Computed values

WMoS2Se2 (Pm) by PET-OMat-S+D3(BJ) (machine-learned potential) -> volume 18.6 Å³ per atom
Sr₂TiRuO₆ (I4/m, tetragonal), +1.6% (001) biaxial strain by DFT-LDA -> net magnetic moment 0.17 μB per atom
TiMoCo (Ima2, orthorhombic) by PET-OMat-S (machine-learned potential) -> formation energy -0.16 eV per atom
21R-SiC (R3m), +2% biaxial strain in the (0001) plane by GFN1-xTB (tight binding) -> hole mass (harmonic mean over directions) 0.740 m_e, energy relative to the unstrained cell 13.36 meV/atom, mean in-plane stress, positive in tension 9.172 GPa [measured: unstrained SiC (α, hexagonal, P63mc): hole mass 1 m_e]